DFT results

AuMgBi (C2/m), on the lattice of AgMgBi | AM05 | D(E) averaged from about 0.2 eV below to about 0.2 eV above E_F 0.313 states/eV per atom
NiCuAs (P4/nmm), on the lattice of NiZnAs | PBEsol | D(E) averaged from about 0.2 eV below to about 0.2 eV above E_F 0.718 states/eV per atom | direction-averaged ω_p 5.339 eV | in-plane Drude plasma frequency 5.510 eV | c-axis unscreened plasma energy 4.978 eV | orientation-averaged ρλ product 8.686 10⁻¹⁶ Ω m² | ρλ perpendicular to the c-axis 8.346 10⁻¹⁶ Ω m²
MoPt4 (I4/m), +0.5% (001) biaxial strain | PBEsol | D(E) averaged from about 0.2 eV below to about 0.2 eV above E_F 0.907 states/eV per atom | total energy per atom referenced to zero strain 0.912 meV atom⁻¹ | mean in-plane stress (negative in compression) 1.963 GPa
NiCuSb2 (P-3m1) | HSE06 | D(E) averaged from about 0.2 eV below to about 0.2 eV above E_F 0.275 states/eV per atom | Fermi-surface average of v_F 9.470 10⁵ m/s
L21 TaNi2Al, +0.5% (001) biaxial strain | v2-sregTM | D(E) averaged from about 0.2 eV below to about 0.2 eV above E_F 0.573 states/eV per atom | Fermi-surface average of v_F 3.620 10⁵ m/s
La3FeSb (P4mm) | HSE06 | D(E) averaged from about 0.2 eV below to about 0.2 eV above E_F 0.641 states/eV per atom
TaNbSi2As2 (P4mm) | HSE06 | D(E) averaged from about 0.2 eV below to about 0.2 eV above E_F 0.200 states/eV per atom
TaWGe2Si2 (C2/m) | r2SCAN+D3(BJ)+SOC | D(E) averaged from about 0.2 eV below to about 0.2 eV above E_F 0.239 states/eV per atom
Ga3AsN2 (P3m1) | r²SCAN | D(E) averaged from about 0.2 eV below to about 0.2 eV above E_F 0.085 states/eV per atom
Cd3Sn2Te5 (C2/m) | LDA | D(E) averaged from about 0.2 eV below to about 0.2 eV above E_F 0.224 states/eV per atom
Rh2Pt (Immm) | vdW-DF | D(E) averaged from about 0.2 eV below to about 0.2 eV above E_F 1.887 states/eV per atom | Fermi-surface average of v_F 3.438 10⁵ m/s | direction-averaged ω_p 7.988 eV | orientation-averaged ρλ product 3.637 10⁻¹⁶ Ω m²
L12 MnPt3 (Pm-3m), +2% biaxial strain in the (111) plane | AM05 | D(E) averaged from about 0.2 eV below to about 0.2 eV above E_F 0.826 states/eV per atom | Fermi-surface average of v_F 3.963 10⁵ m/s | spin polarisation of the electronic states near the Fermi level 27.31 % | maximum local spin moment 3.707 μ_B | total energy per atom referenced to zero strain 14.89 meV atom⁻¹ | mean in-plane stress (negative in compression) 8.013 GPa [expt.: unstrained MnPt3 (Cu3Au type, Pm-3m): ordered moment = 3.64 μB (for Mn)]
Ni3PtN (Pm-3m) | optB88-vdW | D(E) averaged from about 0.2 eV below to about 0.2 eV above E_F 1.461 states/eV per atom | VRH shear modulus G 61.30 GPa | E_VRH 168.8 GPa | elastic stiffness coefficient c11 342.4 GPa | elastic stiffness coefficient c12 170.5 GPa | elastic stiffness coefficient c44 48.75 GPa
1T-palladium ditelluride, [0001] axis strained by -2.25%, remaining dimensions unchanged | r²SCAN | D(E) averaged from about 0.2 eV below to about 0.2 eV above E_F 0.470 states/eV per atom | Fermi-surface average of v_F 6.666 10⁵ m/s | total energy per atom referenced to zero strain 2.353 meV atom⁻¹ | uniaxial stress (+ tensile, − compressive) -1.384 GPa
1T-palladium diselenide | r2SCAN-L | D(E) averaged from about 0.2 eV below to about 0.2 eV above E_F 0.405 states/eV per atom
BaSbP (Cmmm), P = 4.5 GPa | r2SCAN+rVV10 (remark: doubtful) | D(E) averaged from about 0.2 eV below to about 0.2 eV above E_F 0.254 states/eV per atom
AgIn2Sn (P4mm) | HSE06 | D(E) averaged from about 0.2 eV below to about 0.2 eV above E_F 0.348 states/eV per atom | VRH shear modulus G 8.41 GPa | E_VRH 23.83 GPa | elastic stiffness coefficient c11 54.89 GPa | elastic stiffness coefficient c12 49.41 GPa | elastic stiffness coefficient c13 39.68 GPa
Au3Cu5 (Cmmm), -1.2% biaxial strain in the (001) plane | LDA | D(E) averaged from about 0.2 eV below to about 0.2 eV above E_F 0.313 states/eV per atom
Nb3Ru4Al (Cmmm) | HSE06 (remark: doubtful: the k-mesh, or the interpolation on it, may be too coarse) | D(E) averaged from about 0.2 eV below to about 0.2 eV above E_F 0.482 states/eV per atom
SrAu2GaSn (Imm2) | PBEsol | D(E) averaged from about 0.2 eV below to about 0.2 eV above E_F 0.450 states/eV per atom | VRH shear modulus G 20.93 GPa | E_VRH 57.15 GPa | VRH Poisson's ratio 0.365 | polycrystalline longitudinal sound velocity 3.156 km/s | shear sound speed (polycrystalline) 1.454 km/s
Ag3Al (Pm-3m), on the lattice of Ag3In | PBEsol | D(E) averaged from about 0.2 eV below to about 0.2 eV above E_F 0.317 states/eV per atom | Fermi-surface average of v_F 11.23 10⁵ m/s | direction-averaged ω_p 8.097 eV | orientation-averaged ρλ product 9.107 10⁻¹⁶ Ω m²
NbHf2SiC4 (P3m1) | WC | D(E) averaged from about 0.2 eV below to about 0.2 eV above E_F 0.422 states/eV per atom
Lu2AsBi (R-3m), +1.2% (0001) biaxial strain | WC | D(E) averaged from about 0.2 eV below to about 0.2 eV above E_F 0.170 states/eV per atom | Fermi-surface average of v_F 6.895 10⁵ m/s
CaSi2Al2 (P4/nmm) | HSE06 | D(E) averaged from about 0.2 eV below to about 0.2 eV above E_F 0.304 states/eV per atom
WSi2C3 (P3m1) | HSEsol | D(E) averaged from about 0.2 eV below to about 0.2 eV above E_F 0.200 states/eV per atom
Pt3Ga (Pm-3m), on the lattice of Pt3Sn | mBEEF | D(E) averaged from about 0.2 eV below to about 0.2 eV above E_F 0.639 states/eV per atom | Fermi-surface average of v_F 3.384 10⁵ m/s
TaPt2 (Cmcm), under +3% shear between [001] and [100] | r2SCAN+rVV10 | D(E) averaged from about 0.2 eV below to about 0.2 eV above E_F 0.355 states/eV per atom
Au3In (Pmmn), -3% uniaxial strain along [001] | TM | D(E) averaged from about 0.2 eV below to about 0.2 eV above E_F 0.321 states/eV per atom | uniaxial stress (+ tensile, − compressive) -2.121 GPa
BaCuGa (P4/nmm), at the lattice parameters of BaPdGa | HSE06 | D(E) averaged from about 0.2 eV below to about 0.2 eV above E_F 0.779 states/eV per atom
SrCa2LaNi (P4/mmm) | PBEsol | D(E) averaged from about 0.2 eV below to about 0.2 eV above E_F 0.779 states/eV per atom | VRH shear modulus G 17.27 GPa | E_VRH 43.23 GPa | elastic stiffness coefficient c11 50.70 GPa | elastic stiffness coefficient c12 11.50 GPa | elastic stiffness coefficient c13 18.79 GPa
BaMg4Ga2Si (P4/mmm) | r²SCAN | D(E) averaged from about 0.2 eV below to about 0.2 eV above E_F 0.328 states/eV per atom
RuPt2CuAl2 (P-4m2) | optB86b-vdW | D(E) averaged from about 0.2 eV below to about 0.2 eV above E_F 0.699 states/eV per atom